Simulation summary

Compound & Space group & System & Method & E_surf with the bulk solid and H2 molecules as reference states [J/m²] \\
\hline
4H-Ge & P63/mmc & (0001) surface, 13.2 Å film, hydrogen-capped & GGA-PBEsol & 0.294 \\